CSi2N4 (No. 11) (ε_[010] = +1%, uniaxial) was studied in GGA-PBEsol, where its maximum distance from Si to its first-shell neighbors equals 1.753 Å and its average Poisson strain equals -0.143 %.

Within GGA-PBE, GeSiN2O (No. 4) ((100) in-plane biaxial strain of +2.25%) is found to have a maximum distance from Si to its first-shell neighbors of 1.755 Å and a lattice strain Δd/d0 of the (100) planes of -1.298 %.

WMo2Si6 (No. 21) (ε_[100] = -1%, uniaxial) was studied in GGA-PBEsol, where its maximum distance from Si to its first-shell neighbors equals 2.662 Å and its average Poisson strain equals 0.196 %.

orthorhombic tridymite (silicon(IV) oxide) (No. 20) (ε_[100] = -1.2%, uniaxial) was studied in GGA-PBE, where its maximum distance from Si to its first-shell neighbors equals 1.627 Å.

Hf2TiSiO8 (Cmm2) (+2% biaxial strain in the (100) plane) was studied in GGA-PBE, where its maximum distance from Si to its first-shell neighbors equals 1.986 Å and its lattice strain Δd/d0 of the (100) planes equals -0.649 %.

sinoite (disilicon dinitride oxide) ((100) in-plane biaxial strain of -1%) was studied in GGA-PBEsol, where its maximum distance from Si to its first-shell neighbors equals 1.729 Å and its lattice strain Δd/d0 of the (100) planes equals 0.373 %.

W2MoSi6 (No. 21) was studied in GGA-PBEsol, where its maximum distance from Si to its first-shell neighbors equals 2.674 Å.

Within GGA-PBEsol, ZrTiSi2 (No. 11) ((100) in-plane biaxial strain of -1.5%) is found to have a maximum distance from Si to its first-shell neighbors of 2.860 Å and a lattice strain Δd/d0 of the (100) planes of 0.811 %.